DFT results

Crystal; Space group; Theory; Volume [Å³/atom]
Mn5Fe; Amm2, orthorhombic; MEAM (force field); 12.3